DFT results

| crystal | space group | case | theory | distance between the B-As neighbours that the load stretches most (at 17.5% shear strain) [Å] | distance between the B-As neighbours that the load stretches most (at 21% shear strain) [Å] | distance between the B-As neighbours that the load stretches most (at 24.5% shear strain) [Å] | distance between the B-As neighbours that the load stretches most (at 28% shear strain) [Å] | distance between the B-As neighbours that the load stretches most (at 31.5% shear strain) [Å] | distance between the B-As neighbours that the load stretches most (at 35% shear strain) [Å] |
|---|---|---|---|---|---|---|---|---|---|
| boron arsenide | F-43m | in shear on (110) along [1-10], other stresses relaxed | r²SCAN | 2.091 | 2.099 | 2.107 | 2.115 | 2.124 | 2.134 |